r2SCAN predicts that interstitial Cl in amorphous InGaZnO₄ (cooling rate of 3 × 10¹² K/s) (charge -1, as a chloride ion, with Cl bonded to Zn at 2.56 Å, In at 2.62 Å, In at 3.00 Å) (remark: a learned potential made the glass) has a highest harmonic wavenumber of the defect with the host atoms frozen of 244 cm-1 and a Bader charge of that Cl of -0.70 e.